DFT results

gaseous CH3CH2SSiH2OSiH2OSiH2OH by ωB97X-D3(BJ) => electric dipole magnitude 2.44 D
gaseous Ta(NtBu)(NEt2)3 by PBE0-D3(BJ) => dipole moment of the molecule, μ 1.63 D, HOMO eigenvalue -5.66 eV, calculated HOMO-LUMO separation 5.39 eV, zero-point correction 1424.6 kJ/mol, standard molar entropy at 298 K 795 J/(mol K), strongest infrared absorption peak, harmonic wavenumber 1344 cm^-1